First-principles data

Q: What does r2SCAN+rVV10 give for OH-terminated a-Ta2O5 with 6.3 HCl/nm² adsorbed (rearranged structure) (1.27 nm² surface cell) (remark: a rebuilt layer, which a real surface needn't reach; from a provisional projection; one patch of a glass that a learned potential made; the starting surface has a lower form)?
A: The mean Cl-Ta ICOHP (added Cl bonded to 1 Ta) is -4.32 eV and the mean Cl-Ta bond order ICOBI (added Cl bonded to 1 Ta) is 0.69.